Task: estimate the GGA-PBEsol result for Al1 Ir1 Lu1 (P-62m) (-2.4% (0001) biaxial strain).
Answer: mean density of states in a window of roughly ±0.2 eV centred on E_F 0.732 states/eV per atom, elastic strain energy 5.583 meV per atom and half-trace of the in-plane stress tensor (compression negative) -2.030 GPa

Q: What does OFR2 give for Co2 Cr1 Ge1 (P4/mmm) (-0.8% (110) biaxial strain)?
A: The mean density of states in a window of roughly ±0.2 eV centred on E_F is 0.437 states/eV per atom, the ⟨v_F⟩ is 2.743 10⁵ m/s, the electron spin polarization in an energy window around E_F is 96.83 % and the highest spin moment of any atom is 2.196 μB.